Calculated properties

amorphous oxide of In and Zn in the atomic ratio 2:1, O atom (bonded to 2 In and 2 Zn; 3.09 Å from the defect) at an O vacancy holding two H (charge 0; as two H on metals; the missing O was bonded to 1 In and 2 Zn; nearest metals Zn at 2.0 Å, In at 2.1 Å, Zn at 2.3 Å, In at 3.4 Å and In at 3.4 Å) | LAK on r²SCAN geometries (remark: such values missed their lab check; a learned potential made the glass; the sign means little, as η is near 1) | ¹⁷O quadrupole coupling constant (C_Q) 1.27 MHz
amorphous SiOₓ with x = 1.5 (modelled as Si44O66), reaction Si-O + NH3 → Si-NH2 + H-O of one molecule with one Si-O bond, at one 1.61 Å bond picked as typical, with the attacked Si bonded to 4 O, and the leaving O to 2 Si at an angle of 165° to the bond | rev-vdW-DF2 on r²SCAN+rVV10 geometries (remark: the same calculation in r2SCAN+rVV10 missed its lab check on reaction energies; the glass is a bond-switching model; other bonds change too) | energy of reaction from the separated gas molecule and glass, negative when energetically favored 1.22 eV
amorphous oxide of In and Zn in the atomic ratio 5:1, In atom (with a share of the trapped electrons; neighbours O at 2.06, 2.11, 2.20 and 2.21 Å; nearest metal Zn at 3.06 Å; 2.06 Å from the defect) at an O vacancy (charge 0; the missing O was bonded to 3 In and 1 Zn; nearest metals In at 2.1 Å, Zn at 2.1 Å, In at 2.1 Å, In at 2.4 Å and In at 3.8 Å) | DFT-r2SCAN (remark: a learned potential made the glass; it may ionize in a larger cell) | gain ΔN_s in sphere-integrated s-state occupation, referenced to the same atom in the defect-free system 0.10
w-AlN, hafnium-vacancy pair (Hf(Al)–Va(N)), charge 0, spin 1, about Cs symmetry, nucleus: N with 4 Al at 1.87 to 1.91 Å, 3.57 Å from the atom with the most spin, mean of 2 alike | DFT-HSE06 | isotropic part of the nitrogen-14 hyperfine tensor 10.1 MHz | axial part b of the ¹⁴N hyperfine interaction (A∥ = a_iso + 2b) 1.30 MHz | ¹⁴N quadrupole coupling constant e²qQ/h -0.17 MHz | η_Q 0.57 | Voronoi spin population of the atom 0.059 electrons | s-projected spin magnetization within the atom's PAW sphere 0.007 electrons
hydroxylated anatase TiO2(001), with 4.7 terminal OH per nm², C atom (bonded to 3 H and C) of intact adsorbed butanal, coverage 0.78 per nm² | r²SCAN ΔSCF on r²SCAN+rVV10 geometries (remark: the real surface's full reconstruction is left out; at best metastable, as a reacted form is lower; a bond of the surface opens) | C 1s core ionization energy (relative to the vacuum level of the surface with no adsorbate, calibrated using one experimental peak) 290.51 eV
Au (Fm-3m), Sc on Au's site at the 1/2⟨110⟩ 60° dislocation, Burgers vector 1/2⟨110⟩, line along ⟨110⟩, glide plane (111), one defect per 8.7 Å of line | r²SCAN on PBEsol geometries (remark: this method missed its lab check in other metals) | dislocation binding energy E_b (E_b > 0 means attraction) 0.01 eV
P on Si's site with added H near the interface of nitrided SiO2 on the polar faces of 4H-SiC, 3.3 Å deep on the 4H-SiC side of interface 1, nitrided SiO₂/Si-face 4H-SiC(0001) | DFT-HSE06 (remark: one site in one model; the passivant doesn't stay bonded at the defect; its depth differs with its charge; not checked against measurements) | binding energy of H relative to the gas-phase atom (Fermi energy at the valence-band maximum of 4H-SiC, positive if favourable) 1.52 eV
Pd at the Σ17 (530)[001] symmetric tilt grain boundary in bcc Mo, one solute atom per 0.87 nm² | DFT-r2SCAN (remark: not checked against measurements) | FS segregation energy with the solute in its most stable site on either fracture surface, substitutional site in bulk Mo as zero (negative = bound) -2.00 eV
Hf₀.₅Zr₀.₅O₂ + 12.5 at.% Ti (cation basis), orthorhombic Pbca, antipolar, coherent with the (111) plane of the polar phase at 0% biaxial strain, in its own most stable orientation, one SQS supercell (Hf₁₄Zr₁₄Ti₄O₆₄) | r²SCAN+rVV10 | effective coordination number of O 3.4 | mean bond length around O 2.122 Å
α-cristobalite SiO₂ cut along the (101) plane and hydroxylated to 4.9 Q³ Si–OH groups per nm², etch step (*CH2)SiF(CH3)2 + HF(g) + NH3(g) → *CH3 + NH3(g) + SiF2(CH3)2(g) (HF breaking the last Si-C back bond, with NH3 as the proton's relay), simulation box with 1.63 nm² in-plane area | r²SCAN+rVV10 | outward surface dipole change per cell from before to after the step, with any gas-phase product removed -0.20 e Å
polar orthorhombic (Pca21) Hf₀.₅Zr₀.₅O₂ with N on 3.12% of the anion sites and compensating vacancies on 1.56% of the O sites, biaxially strained (-2%) (001) film, single Hf₁₆Zr₁₆O₆₁N₂ SQS, coherent polarization reversal by exchange of the polar and nonpolar spacer layers | HSE06 on r²SCAN+rVV10 geometries (remark: not checked against measurements) | polarisation switching barrier 67.8 meV per formula unit
CuCl (110), ligand transfer Cl* + Al(CH3)3 → CH3* + AlCl(CH3)2, which hands CH3 to a top Cu atom (originally bonded to 3 Cl), periodic surface cell, 1.60 nm² in area | r²SCAN+rVV10 (remark: not checked against measurements; the product has a lower form; the whole slab distorted, so it may not be the real surface) | energy change of reaction, separated reactants to products after desorption 0.65 eV